Simulation summary

anatase TiO2 supercell of 8 formula units with 1 Er substituting for Ti and 1 F for O, lowest arrangement found, stress-free, space group Cmm2, the ideal anatase cell's axes a ≤ b / r²SCAN+rVV10 (remark: not checked against measurements; functionals disagree on whether it's polar; includes local shifts around the defects) / mean polar displacement of Ti along a 0.000 Å / mean polar displacement of Ti along b 0.000 Å / mean polar displacement of Ti along c 0.051 Å